Calculated properties

We ran r²SCAN+rVV10 on H2Mg3O4 (P-3m1) and found that its density is 3.03 g/cm³, its energy above competing phases is 18 meV/atom and its cohesive energy is 4.78 eV/atom. When the (010) surface of As2Se3 (P21/c) is calculated with r²SCAN+rVV10, the semilocal electron affinity is 3.97 eV and the semilocal ionisation energy is 5.21 eV. We ran r2SCAN on Ta4NbC4 (I4/m) and found that its density is 13.12 g/cm³, its energy above competing phases is 11 meV/atom, its cohesive energy is 8.34 eV/atom and its states at Fermi level is 0.33 per eV per atom. When Cu2Ge3O8 (C2/m) is calculated with r2SCAN, the net moment is 0.0 μB per atom. When Ca4O5Zn (I4) is calculated with r²SCAN+rVV10, the electrons' distance to the next band at their edge is 2.22 eV, the holes' least distance to the next band, among the states near their edge is 0.00 eV, the hole mass in the lightest direction is 1.05 mₑ, the hole mass in the heaviest direction is 10.76 mₑ, the distance from the holes' edge to the other spin's is 0.00 eV and the holes' distance to the next band at their edge is 0.25 eV. We ran r²SCAN+rVV10 on Li2ZnGeTeS3 (P1) and found that its energy of formation is -0.9 eV per atom. We ran HSE06 on HgO2Rb2 (I4/mmm) and found that its computed band gap is 3.5 eV. When CoPZr (Pnma) is calculated with r²SCAN+rVV10, the bulk modulus is 210 GPa. When calcium copper oxychloride (Ca2CuO2Cl2) (I4/mmm) (face: (0 0 1)) is calculated with r2SCAN, the share of the equilibrium shape on {001} is 78.3 %. When double perovskite CrO6Sr2Ta is calculated with r2SCAN, the volume is 12 Å³ per atom. We ran r2SCAN on an Al2Ga2La(114) slab (I4/mmm) and found that its work function is 3.6 eV. When AgGaTe3Zn (I-42d) is calculated with r2SCAN, the density is 5.78 g/cm³, the energy above competing phases is 10 meV/atom and the cohesive energy is 2.74 eV/atom.